Within r²SCAN, PdAs$_2$ (C2/c) (600 K) is found to have a median mean free path of heat-carrying phonons of 65 nm, a median speed of heat-carrying phonons of 2.4 km s⁻¹ and a median lifetime of the phonons responsible for heat conduction of 22 ps.

LaYO$_2$Se (P2$_1$/m) (600 K) was studied in r²SCAN, where its median mean free path of heat-carrying phonons equals 12 nm, its median speed of heat-carrying phonons equals 2.5 km s⁻¹ and its median lifetime of the phonons responsible for heat conduction equals 4.6 ps.

Within r²SCAN, Ag$_2$CdSiS$_4$ (I$\bar{4}$2m) (300 K) is found to have a median mean free path of heat-carrying phonons of 9.4 nm, a median speed of heat-carrying phonons of 1.4 km s⁻¹ and a median lifetime of the phonons responsible for heat conduction of 6.3 ps.

AgSn$_2$As$_3$ (Cc) (600 K) was studied in r2SCAN+rVV10, where its median mean free path of heat-carrying phonons equals 45 nm, its median speed of heat-carrying phonons equals 1.8 km s⁻¹ and its median lifetime of the phonons responsible for heat conduction equals 21 ps.

NaGe$_2$N$_3$ (Cmc2$_1$) (600 K) was studied in r²SCAN, where its median mean free path of heat-carrying phonons equals 71 nm, its median speed of heat-carrying phonons equals 3.8 km s⁻¹ and its median lifetime of the phonons responsible for heat conduction equals 17 ps.

Ca$_2$PtRhO$_6$ (C2/m) (600 K) was studied in r²SCAN, where its median mean free path of heat-carrying phonons equals 15 nm, its median speed of heat-carrying phonons equals 3.2 km s⁻¹ and its median lifetime of the phonons responsible for heat conduction equals 4.8 ps.

Within r²SCAN, Cu2(AsO4)Cl (P21/m) (at 300 K) is found to have a median mean free path of heat-carrying phonons of 20 nm, a median speed of heat-carrying phonons of 2.5 km s⁻¹ and a median lifetime of the phonons responsible for heat conduction of 7.4 ps.

Within r2SCAN+rVV10, Cu2WS4 (P-42m) (at 300 K) is found to have a median mean free path of heat-carrying phonons of 54 nm, a median speed of heat-carrying phonons of 2.3 km s⁻¹ and a median lifetime of the phonons responsible for heat conduction of 23 ps.

LiSr$_3$RuO$_6$ (R$\bar{3}$c) (300 K) was studied in r²SCAN, where its median mean free path of heat-carrying phonons equals 22 nm, its median speed of heat-carrying phonons equals 3.1 km s⁻¹ and its median lifetime of the phonons responsible for heat conduction equals 5.8 ps.

Y2MgZrO6 (P21/c) (at 600 K) was studied in r²SCAN, where its median mean free path of heat-carrying phonons equals 10 nm, its median speed of heat-carrying phonons equals 3.4 km s⁻¹ and its median lifetime of the phonons responsible for heat conduction equals 2.8 ps.

Within r²SCAN, alpha-rhombohedral B (300 K) is found to have a median mean free path of heat-carrying phonons of 250 nm, a median speed of heat-carrying phonons of 8.8 km s⁻¹ and a median lifetime of the phonons responsible for heat conduction of 30 ps.

Within r2SCAN+rVV10, CdSnSbAs (I2$_1$2$_1$2$_1$) (600 K) is found to have a median mean free path of heat-carrying phonons of 62 nm, a median speed of heat-carrying phonons of 1.9 km s⁻¹ and a median lifetime of the phonons responsible for heat conduction of 35 ps.

Within r2SCAN+rVV10, NiGeSe$_3$ (C2/m) (300 K) is found to have a median mean free path of heat-carrying phonons of 38 nm, a median speed of heat-carrying phonons of 2.4 km s⁻¹ and a median lifetime of the phonons responsible for heat conduction of 14 ps.

stannite Cu$_2$ZnSiTe$_4$ (I$\bar{4}$2m) (600 K) was studied in r2SCAN+rVV10, where its median mean free path of heat-carrying phonons equals 67 nm, its median speed of heat-carrying phonons equals 2.1 km s⁻¹ and its median lifetime of the phonons responsible for heat conduction equals 32 ps.

BaGd2O4 (Fd-3m) (at 600 K) was studied in r²SCAN, where its median mean free path of heat-carrying phonons equals 48 nm, its median speed of heat-carrying phonons equals 2.3 km s⁻¹ and its median lifetime of the phonons responsible for heat conduction equals 17 ps.

Nb$_2$GaC MAX phase (600 K) was studied in r²SCAN, where its median mean free path of heat-carrying phonons equals 15 nm, its median speed of heat-carrying phonons equals 3.0 km s⁻¹ and its median lifetime of the phonons responsible for heat conduction equals 5.5 ps.

Within r²SCAN, MgSi$_{23}$ (Pm$\bar{3}$n) (600 K) is found to have a median mean free path of heat-carrying phonons of 40 nm, a median speed of heat-carrying phonons of 4.2 km s⁻¹ and a median lifetime of the phonons responsible for heat conduction of 10 ps.

larnite (Ca$_2$SiO$_4$) (300 K) was studied in r²SCAN, where its median mean free path of heat-carrying phonons equals 13 nm, its median speed of heat-carrying phonons equals 3.7 km s⁻¹ and its median lifetime of the phonons responsible for heat conduction equals 3.0 ps.

RbGdW2O8 (C2/c) (at 600 K) was studied in r²SCAN, where its median mean free path of heat-carrying phonons equals 6.9 nm, its median speed of heat-carrying phonons equals 2.2 km s⁻¹ and its median lifetime of the phonons responsible for heat conduction equals 3.3 ps.

Er2O2Se (P-3m1) (at 600 K) was studied in r²SCAN, where its median mean free path of heat-carrying phonons equals 20 nm, its median speed of heat-carrying phonons equals 2.3 km s⁻¹ and its median lifetime of the phonons responsible for heat conduction equals 8.9 ps.

Within r2SCAN+U, PbNiF6 (R-3) (at 300 K) is found to have a median mean free path of heat-carrying phonons of 26 nm, a median speed of heat-carrying phonons of 2.6 km s⁻¹ and a median lifetime of the phonons responsible for heat conduction of 10 ps.

Within r²SCAN, Tm2Si2O7 (C2/m) (at 300 K) is found to have a median mean free path of heat-carrying phonons of 63 nm, a median speed of heat-carrying phonons of 3.1 km s⁻¹ and a median lifetime of the phonons responsible for heat conduction of 16 ps.

Within r2SCAN+rVV10, Ba$_2$GaSbO (P2$_1$/m) (600 K) is found to have a median mean free path of heat-carrying phonons of 14 nm, a median speed of heat-carrying phonons of 1.8 km s⁻¹ and a median lifetime of the phonons responsible for heat conduction of 6.6 ps.

1T-ZrTe$_2$ (600 K) was studied in r2SCAN+rVV10, where its median mean free path of heat-carrying phonons equals 21 nm, its median speed of heat-carrying phonons equals 1.8 km s⁻¹ and its median lifetime of the phonons responsible for heat conduction equals 9.2 ps.

Cs$_2$GeS$_4$ (C2/m) (300 K) was studied in r2SCAN+rVV10, where its median mean free path of heat-carrying phonons equals 17 nm, its median speed of heat-carrying phonons equals 1.6 km s⁻¹ and its median lifetime of the phonons responsible for heat conduction equals 9.5 ps.

SnP$_2$S$_6$ (R3) (600 K) was studied in r2SCAN+rVV10, where its median mean free path of heat-carrying phonons equals 38 nm, its median speed of heat-carrying phonons equals 2.9 km s⁻¹ and its median lifetime of the phonons responsible for heat conduction equals 11 ps.

AgInGeS4 (#82) (600 K) was studied in r2SCAN+rVV10, where its median mean free path of heat-carrying phonons equals 18 nm, its median speed of heat-carrying phonons equals 1.7 km s⁻¹ and its median lifetime of the phonons responsible for heat conduction equals 9.6 ps.

CaAl$_4$Te$_7$ (Pmn2$_1$) (300 K) was studied in r2SCAN+rVV10, where its median mean free path of heat-carrying phonons equals 36 nm, its median speed of heat-carrying phonons equals 1.5 km s⁻¹ and its median lifetime of the phonons responsible for heat conduction equals 23 ps.

RhSnSbO$_6$ (P4$_2$nm) (600 K) was studied in r²SCAN, where its median mean free path of heat-carrying phonons equals 41 nm, its median speed of heat-carrying phonons equals 3.7 km s⁻¹ and its median lifetime of the phonons responsible for heat conduction equals 9.4 ps.

Within r2SCAN+rVV10, Cd2Ge2As3P (C2) (at 300 K) is found to have a median mean free path of heat-carrying phonons of 200 nm, a median speed of heat-carrying phonons of 2.3 km s⁻¹ and a median lifetime of the phonons responsible for heat conduction of 78 ps.

Within r²SCAN, BaMg$_2$V$_2$O$_8$ (I4$_1$/acd) (600 K) is found to have a median mean free path of heat-carrying phonons of 8.2 nm, a median speed of heat-carrying phonons of 2.4 km s⁻¹ and a median lifetime of the phonons responsible for heat conduction of 3.4 ps.

Within r²SCAN, YPdAs (Pnma) (600 K) is found to have a median mean free path of heat-carrying phonons of 12 nm, a median speed of heat-carrying phonons of 2.3 km s⁻¹ and a median lifetime of the phonons responsible for heat conduction of 4.7 ps.